| compound | method | remark | result |
|---|---|---|---|
| amorphous Si oxide | hybrid DFT (HSE06) | a learned potential made the glass | calculated E_gap (incl. tail states) 7.14 eV |
| a-Al₀.₈₁Hf₀.₁₉O₁.₃₄₆N₀.₁₆₆ | r²SCAN with HSE06's shift | a learned potential made the glass | calculated Tauc gap 4.90 eV; refractive index n at λ = 633 nm 1.831 |
| non-crystalline Sn17.3Si8Al7.6Zr1.7O65.4 | r²SCAN+rVV10 | a learned potential made the glass | mass per unit volume 4.872 g/cm^3; Young's modulus 112 GPa; ⟨CN_cation⟩ 5.15; average bond length 1.940 Å; formation energy E_f -2.37 eV/atom |
| amorphous Hf54Zr33Al13 oxide | r²SCAN+rVV10 | a learned potential made the glass | mass per unit volume 7.550 g/cm^3; Young's modulus 152 GPa; ⟨CN_cation⟩ 6.25; average bond length 2.080 Å; formation energy E_f -3.65 eV/atom |
| amorphous Ge39Sb19Te22Se20 | r²SCAN+rVV10 | a learned potential made the glass | mass per unit volume 5.380 g/cm^3; Young's modulus 30.5 GPa; mean number of nearest neighbours 3.02; average bond length 2.635 Å; formation energy E_f 0.00555 eV/atom |
| non-crystalline Si35.7Ba2.6Al2.1B2.1O11.5N46 | r²SCAN+rVV10 | a learned potential made the glass | mass per unit volume 3.144 g/cm^3; Young's modulus 186 GPa; ⟨CN_cation⟩ 4.23; average bond length 1.880 Å; formation energy E_f -1.43 eV/atom |
| non-crystalline germanium-antimony-selenium (28 at.% Ge, 12 at.% Sb and 60 at.% Se) | r²SCAN with HSE06's shift | a learned potential made the glass; this method failed a lab check: Tauc gap, between like materials | calculated Tauc gap 1.45 eV |
| non-crystalline germanium-silicon-tellurium-selenium (6 at.% Ge, 10 at.% Si, 49 at.% Te and 35 at.% Se) | DFT (r2SCAN) | a learned potential made the glass | static relative permittivity 15.8 |
| amorphous Si65La35 oxynitride with 55% N | r²SCAN with HSE06's shift | a learned potential made the glass | calculated Tauc gap 4.06 eV; refractive index n at λ = 633 nm 2.038 |
| amorphous Hf42Sc28Al22Zr8 oxynitride with 22% N | r²SCAN+rVV10 | a learned potential made the glass | mass per unit volume 6.731 g/cm^3; Young's modulus 161 GPa; ⟨CN_cation⟩ 5.74; average bond length 2.078 Å; formation energy E_f -3.17 eV/atom |
| non-crystalline Si25.2Al9.8O65 | r²SCAN with HSE06's shift | a learned potential made the glass | calculated Tauc gap 6.62 eV; refractive index n at λ = 633 nm 1.507 |
| amorphous Al63La16Si14Hf7 oxide | r²SCAN+rVV10 | a learned potential made the glass | mass per unit volume 4.291 g/cm^3; Young's modulus 120 GPa; ⟨CN_cation⟩ 5.08; average bond length 1.986 Å; formation energy E_f -3.34 eV/atom |
| amorphous Ge36S44Se20 | r²SCAN+rVV10 | a learned potential made the glass | mass per unit volume 3.313 g/cm^3; Young's modulus 18.5 GPa; mean number of nearest neighbours 2.69; average bond length 2.288 Å; formation energy E_f -0.254 eV/atom |
| non-crystalline Mg-doped Al2O3 (23 cation % Mg) | DFT (r2SCAN) | a learned potential made the glass | static relative permittivity 9.51 |
| non-crystalline Si29.2Mg12.5O32.6N25.6 | r²SCAN+rVV10 | a learned potential made the glass | mass per unit volume 2.884 g/cm^3; Young's modulus 164 GPa; ⟨CN_cation⟩ 4.26; average bond length 1.829 Å; formation energy E_f -2.10 eV/atom |
| non-crystalline gallium-germanium-tellurium-selenium (9 at.% Ga, 38 at.% Ge, 19.6 at.% Te and 33.4 at.% Se) | hybrid DFT (HSE06) | a learned potential made the glass | calculated electronic gap not counting tail states 1.60 eV |
| non-crystalline In24.7Ge9Sn3.7O62.5 | DFT (r2SCAN) | a learned potential made the glass | static relative permittivity 14.0 |
| non-crystalline Si0.833N0.167:H (40 at.% H, 1.798 g/cc) | DFT (r2SCAN) | a learned potential made the glass | static relative permittivity 8.54 |
| non-crystalline Sc15.2Al12.9Hf9.9O62 | DFT (r2SCAN) | a learned potential made the glass | static relative permittivity 15.6 |
| non-crystalline SiC1.703 (2.116 g/cc) | r²SCAN+rVV10 | a learned potential made the glass | Young's modulus 153 GPa; mean number of nearest neighbours 3.44; average bond length 1.823 Å; formation energy E_f 0.497 eV/atom; pressure -3.6 GPa |
| non-crystalline Ta13.9La12.9Ti6.3O66.8 | r²SCAN+rVV10 | a learned potential made the glass | mass per unit volume 6.682 g/cm^3; Young's modulus 79.2 GPa; ⟨CN_cation⟩ 6.38; average bond length 2.213 Å; formation energy E_f -3.41 eV/atom |
| non-crystalline Si-doped Al2O3 (17 cation % Si) | r²SCAN with HSE06's shift | a learned potential made the glass | calculated Tauc gap 5.79 eV; refractive index n at λ = 633 nm 1.645 |
| amorphous Ga30Ge8Te54Se8 | DFT (r2SCAN) | a learned potential made the glass | static relative permittivity 16.5 |
| non-crystalline Al-doped HfO2 (14 cation % Al) | r²SCAN with HSE06's shift | a learned potential made the glass | calculated Tauc gap 5.54 eV; refractive index n at λ = 633 nm 2.043 |